DFT results

We ran PET-OMAD-S+D3(BJ) (machine-learned potential) on the (0 0 1) face of W₂MoSi₆ (tungsten molybdenum silicide) (C222) (thickness t = 6.6 Å) and found that its specific surface energy is 2.94 J m⁻².

We ran PET-OMAD-S+D3(BJ) (machine-learned potential) on a (1 1 0)-oriented chalcopyrite CuInS₂ surface (thickness t = 5.8 Å) and found that its specific surface energy is 0.75 J m⁻².

When the (100) surface of SnP (I4mm) (11.5 Å film) is calculated with RPBE, the specific surface energy is 0.36 J m⁻².

When a (0001)-oriented intermetallic HfNi₃ surface (P6₃/mmc) (thickness t = 8.6 Å) is calculated with DFT (PBE), the specific surface energy is 2.02 J m⁻².

We ran DFT-LDA on the (0 0 1) face of cuprostibite (Cu₂Sb) (thickness t = 18.5 Å) (remark: doubtful: it includes the strain energy of another functional's geometry) and found that its specific surface energy is 0.75 J m⁻².

In experiments on O2Si (phase not stated), the mean surface energy is 0.287 J/m². When a (1 0 0)-oriented rutile-type O₂Si surface (thickness t = 4.2 Å) is calculated with non-SCC DFTB (tight binding), the specific surface energy is 0.93 J m⁻².

Measurements on CSi (hexagonal, P63mc) find a mean surface energy of 3 J/m². When a (1 0 0)-oriented CSi surface (Pmma) (thickness t = 4.5 Å) is calculated with DFT (PBEsol), the specific surface energy is 1.92 J m⁻².

When the (100) surface of rutile SnO2 (P42/mnm) (11.9 Å film) is calculated with DFT (PBEsol), the specific surface energy is 1.30 J m⁻².